partially F-substituted Si(100)-(2×1):Br (one Br per dimer atom, 5.1 Br nm⁻² exchanged for F), removal of one surface atom as SiF4(g), 1.18 nm² supercell by r2SCAN+rVV10 (remark: not checked against measurements; an upper bound) => lowest removal energy found among the sites, with any ligands supplied by the surface 4.53 eV
amorphous In-Ga-Zn oxide (In:Ga:Zn = 1:1:2), Zn atom (bonded to 4 O; 2.59 Å from the defect) at interstitial H (charge -1; as a hydroxyl; nearest metals Zn at 2.5 Å, Zn at 2.6 Å, Ga at 2.7 Å, In at 2.9 Å and Zn at 3.0 Å) by r²SCAN (remark: such values missed their lab check; a learned potential made the glass; metals trap two of the electrons, and in HSE06 such forms are almost never as stable as charge +1; includes a lasting rearrangement of the glass) => ⁶⁷Zn C_Q 10.9 MHz, asymmetry parameter η of the electric field gradient tensor 0.40
Be-doped InAlP₂ (P-4m2, 3.12% of Al sites substituted, 3.4×10²⁰ cm⁻³), ordered-alloy model without spin-orbit coupling, periodic arrangement of neutral dopant atoms, undoped bulk r2SCAN cell dimensions by r²SCAN (remark: the same calculation in HSE06 missed its lab check) => calculated bandgap shift of the undoped host with the same number of holes and a uniform compensating background 0.014 eV, hole optical mass in the jellium-doped pure host at equal carrier density 0.590 m_0, unscreened free-carrier plasma energy of the dopant-free host under p-type jellium doping to the same carrier concentration 0.892 eV
m-hafnium(IV) oxide, Nb-Y pair (Nb_Hf–Y_Hf), charge -1, spin 1/2, about C1 symmetry, nucleus: O with 3 Hf at 2.10 to 2.28 Å and 1 Nb at 2.22 Å, 2.22 Å from the atom with the most spin by r2SCAN on HSE06 geometries => Voronoi spin population of the atom 0.031 electrons
gaseous CaS, name: calcium monosulfide by binary-encounter-Bethe (BEB) theory on G0W0 levels//ωB97X-D3(BJ) (remark: this method missed its lab check) => maximum total EI cross section 14.0 Å²
4H-SiC(0001) surface with one OH bonded to each topmost Si atom, C atom (bonded to 3 H and Al; one of 2 alike) of intact adsorbed AlMe2(OiPr), coverage = 1.02/nm2 by HSE06 ΔSCF on r2SCAN+rVV10 geometries (remark: its lab check passed, but had no case like this; an idealized termination) => E_B(C 1s) (adsorbate-free surface E_vac = 0, calibrated to one experimental line) 287.83 eV, carbon 1s core-electron binding energy shift (ΔCEBE) from the same level in the substrate -0.02 eV
the reaction SiClN(C(CH3)(NCH3))(CH3)* → SiN(C(CH3)(NCH3))(CH3)* + Cl* on Sc/Si-terminated ScSi(010) (axes c < a < b) by r2SCAN+rVV10//rev-vdW-DF2 (remark: not checked against measurements) => ΔE_r (each adsorbed species calculated separately) -1.26 eV
near-interface C_O with added H in a-SiO₂/a-InGaZnO₄ (model 2), distance from interface 2 into the amorphous InGaZnO₄: 3.4 Å by HISS (remark: one site in one model; a metastable level in HSE06; the glass itself may hold the carrier; includes a wider rearrangement of the stack; the same calculation in HSE06 missed its lab check) => (+3/+2) charge transition level above the a-InGaZnO₄ VBM 2.93 eV, (+2/+1) charge transition level above the a-InGaZnO₄ VBM 2.59 eV, (+1/0) charge transition level above the a-InGaZnO₄ VBM 3.23 eV
non-crystalline Ga-Zn oxide of metal composition Ga:Zn = 2:1, Zn atom (bonded to 4 O; 3.18 Å from the defect) at interstitial H (charge -1; as H on metal; nearest metals Zn at 1.6 Å, Ga at 1.8 Å, Ga at 2.9 Å, Zn at 3.1 Å and Zn at 3.2 Å) by LAK on r2SCAN geometries (remark: such values missed their lab check; a learned potential made the glass; usually not the lowest form at this charge) => ⁶⁷Zn C_Q -25.8 MHz
gas-phase dissociation B(NH2)(NHtBu)2 → B(NH2)(NHtBu) + NHtBu by B2GP-PLYP-D3(BJ)//ωB97X-D3(BJ) (remark: not checked against measurements) => energy required to break the bond at T = 0 K 4.90 eV
reaction AlH3(N(CH3)3)* → AlH2(N(CH3)3)* + H* on Ir(111) precovered with 3.1 acac per nm², 1.61 nm² cell, acac: acetylacetonate by harmonic transition-state theory on optB88-vdW//rev-vdW-DF2 (remark: the same calculation in rev-vdW-DF2 missed its lab check on clean surfaces' barriers; a bond is so stretched that an adsorbate may be little more than its pieces; the layer rearranges into a higher form than its reference, and a lower one may exist; an adsorbed state may be short-lived; it may split as it lands; the layer has a lower arrangement that the search missed; the search may have missed a lower arrangement of the layer; may be too fast, as any rise to the separated fragments isn't counted) => log10 k_fwd (s⁻¹) at 200 °C 10.7, log10 k_fwd (s⁻¹) at 300 °C 11.2, log10 k_fwd (s⁻¹) at 400 °C 11.5
gas-phase dissociative electron attachment e⁻ + GaH2(hmds) → GaH(hmds)⁻ + H, hmds: bis(trimethylsilyl)amido by B2GP-PLYP-D3(BJ)//ωB97X-D3(BJ) (remark: not checked against measurements) => thermochemical reaction threshold ΔE(0 K) 1.69 eV
the reactant complex of the gas-phase protolysis RuCl4 + HN(CH3)2 → Ru(N(CH3)2)Cl3 + HCl, singlet by ωB97M-V//ωB97X-D3(BJ) (remark: not checked against measurements; a ground state's spin is unsure; spin-contaminated) => H(298 K) − ΣH(free reactants, 298 K) -123.0 kJ mol⁻¹
α-cristobalite SiO2(101) with 4.9 F per nm², N atom (bonded to 2 H and N, and to Si of the surface) of intact adsorbed N2H4, coverage 0.61 per nm² by HSE06 ΔSCF on r2SCAN+rVV10 geometries (remark: its lab check passed, but had no case like this) => E_B(N 1s) (adsorbate-free surface E_vac = 0, calibrated to one experimental line) 408.06 eV
5-atom rhenium cluster on the (0001) surface of cobalt, unreacted with the surface by r2SCAN+rVV10 (remark: this method missed its lab check; the program warned about an electronic state) => ΔE(upright or heaped − flat-lying) -0.16 eV
zinc-blende gallium monophosphide, Si-vacancy pair (Si_Ga–V_Ga), charge -2, Cs symmetry, local vibrational mode: the highest of 4, mainly a stretch of P-Si by r²SCAN => Δω_harm (²⁸Si→³⁰Si at defect Si) -9.4 cm-1
CrF₃(011̄2) (5-fold-coordinated site), top Cr atom (originally bonded to 5 F) carrying 3 Cl (the surface has 3 F fewer), 1.27 nm² supercell by r2SCAN+rVV10 (remark: a state may be metastable) => Cr Bader charge 1.89 e, total Bader charge of the ligands -1.65 e, distance the Cr atom is displaced outwards 0.24 Å, shortest bond distance from the Cr atom to the surface 1.89 Å, N_b(Cr–surface), remaining 3
Al(CH₃)₂Cl* dissociation to Al(CH₃)Cl* + CH₃* on Ni-precovered NiAl(110) (Al/Ni termination, 22.4 Ni adatoms nm⁻²), supercell area of 0.94 nm² by rev-vdW-DF2 (remark: the surface itself rearranges) => d_TS(Al-C), breaking bond 2.85 Å, TS imaginary mode frequency with a frozen slab (absolute value) 79 cm-1, q_Bader(ads) at the TS 0.53 e, ΔE_ZPE‡ for the forward reaction -0.01 eV
non-crystalline In-Ga oxide of metal composition In:Ga = 3:1, O atom (neighbours In at 2.12 Å (which has 5 O), In at 2.21 Å (5 O), In at 2.21 Å (6 O), In at 2.23 Å (6 O); 2.67 Å from the defect) at an O vacancy (charge 0; the missing O was bonded to 4 In; nearest metals In at 1.8 Å, In at 2.0 Å, In at 2.4 Å, In at 2.6 Å and In at 3.3 Å) by r2SCAN with a full core hole (remark: such values missed their lab check; a learned potential made the glass; it may ionize in a larger cell) => O K-edge absorption onset shift relative to the same atom without the defect -0.34 eV, O K-edge XANES centroid shift (same atom, with defect minus without) 0.01 eV
exchange reaction SiBr₂(CH₃)₂(g) + Al(CH₃)₃(g) → SiBr(CH₃)₃(g) + Al(CH₃)₂Br(g) by transition-state theory with Eckart tunneling on ωB97M-V//ωB97X-D3(BJ) (remark: not checked against measurements) => log10 of the bimolecular rate constant in cm³/(molecule·s) at 100 °C (high-pressure limit) -28.5, log10 of the bimolecular rate constant in cm³/(molecule·s) at 200 °C (high-pressure limit) -25.8, log10 of the bimolecular rate constant in cm³/(molecule·s) at 300 °C (high-pressure limit) -24.0, log10 of the bimolecular rate constant in cm³/(molecule·s) at 400 °C (high-pressure limit) -22.7
HfO₂/SiO₂ gate stack on Si(001), O atom (bonded to 1 Si at 1.57 Å and 1 Hf at 1.99 Å with an angle of 127°; 2.5 Å from the defect's centre; 0.3 Å into the amorphous HfO2 from the SiO2/HfO2 interface nearest the channel's upper face) at an O vacancy (charge 0; 2.7 Å into the amorphous HfO2 from the SiO2/HfO2 interface nearest the channel's upper face) in a stack by PBEsol ΔSCF on HSE06 geometries (remark: atoms' shifts narrowly missed their lab check; one small model of the interface; a final state kept from drawing electrons into an empty level; includes this model's interface dipole) => O 1s core-level shift relative to the mean binding energy inside the defect-free amorphous SiO₂ on the channel's upper face -1.46 eV, initial-state ΔE_B of O 1s relative to the mean line in amorphous SiO₂ on the channel's upper surface without the defect -0.85 eV, final-state effect on the O 1s core-level shift relative to the mean O 1s line of pristine amorphous SiO₂ on the channel's upper face -0.61 eV
otherwise H-terminated Ge(001)-(2×1), reaction CH3* + H* → CH4(g) (recombinative desorption) at neighbouring atoms of two dimers in one row (Ge-CH3 and Sn-H), 2.56 nm² supercell by rev-vdW-DF2//r2SCAN+rVV10 (remark: not checked against measurements) => overall reaction energy, products separated 0.47 eV, reaction energy with products still adsorbed 0.33 eV, desorption energy of the gaseous product 0.14 eV
alpha-aluminum(III) oxide [R3̄c, no. 167], Ca-F pair (Ca_Al–F_O), charge +1, spin 1/2, about C1 symmetry, nucleus: Al with 6 O at 1.83 to 1.98 Å, 3.28 Å from the atom with the most spin by HSE (remark: the isotropic part lacks core polarization) => ²⁷Al isotropic hyperfine coupling constant -10.7 MHz, ²⁷Al anisotropic hyperfine constant b (A∥ = a + 2b) 0.92 MHz
SiH3CH3 adsorbed on Si-terminated C54-TiSi2(111) precovered with 3.9 (Cp) per nm², supercell area of 1.82 nm² by RPBE//rev-vdW-DF2 (remark: the same calculation in rev-vdW-DF2 missed its lab check on clean surfaces; the layer has a lower arrangement that the search missed; the clean surface's cell may differ in width; it binds differently on the clean surface) => E_ads − E_ads(clean surface), positive if weaker -0.03 eV